Computed values

| Crystal | Symmetry | Case | Theory | Remark | Work function [eV] | experiment |
|---|---|---|---|---|---|---|
| Al₅IrFe₄(1 1 0) | P4/mmm, no. 123 | 8.2 Å film | GAM | doubtful | 4.53 | - |
| Zr₇Sc(0 1 0) | Immm, no. 71 | 9.8 Å film | r²SCAN+SOC | - | 3.43 | - |
| Pd₃Ta(1 0 0) | Pmmn, no. 59 | 11.3 Å film | r2SCAN meta-GGA | - | 4.80 | - |
| Ga₂IrLa₅(0 1 0) | Pbam, no. 55 | 12.1 Å film | HSE06 hybrid DFT | - | 2.61 | - |
| Al₄AuPtBa₂(0 1 0) | Amm2, no. 38 | 8.5 Å film | r2SCAN meta-GGA | - | 3.76 | - |
| AgLaSb₂(1 0 0) | P4/nmm, no. 129 | 8.8 Å film | GGA-PBEsol | - | 3.87 | - |
| Pd5AgZn4 | P4/mmm | (110) surface, 8.2 Å film | GGA-PBEsol | - | 4.66 | - |
| Y5Ag | P4/mmm | (110) surface, 5.0 Å film | r2SCAN meta-GGA | - | 2.75 | - |
| NiFeZrSi₂(1 0 0) | I4̄m2, no. 119 | 5.6 Å film | r2SCAN meta-GGA | doubtful | 4.55 | - |
| AlGa₂LaMg(1 0 0) | I4̄m2, no. 119 | 4.3 Å film | v2-sregTM | doubtful | 3.59 | - |
| Fe₂O₃(101̄1) | R3̄c, no. 167 | 5.8 Å film | r2SCAN meta-GGA | doubtful | 5.31 | Fe2O3 (γ, spinel type, Fd-3m): work function 3.9 eV |
| Ag₂Mn₂AsS₆(1 1 0) | C2/m, no. 12 | 15.2 Å film | r2SCAN meta-GGA | not the ground state; doubtful | 5.04 | - |